Calculated properties

Formula & System & Theory & Shortest bond length Al-O [Å] & Longest bond length Al-O [Å] & Bond length Al-N (to the adsorbate) [Å] \\
\hline
bare α-Al2O3(1-102) & surface Al atom (bonded to 5 O, and to N of the adsorbate; 0.2 Å below the adsorbate-free surface's top heavy atom) beside intact adsorbed pyridine, coverage 0.82 per nm² & r²SCAN+rVV10 & 1.79 & 2.05 & 2.00 \\